Calculated properties

According to r2SCAN with spin-orbit coupling, Y2CuGe [Amm2] has an average spin splitting at the Fermi level (r2SCAN) of 16 meV.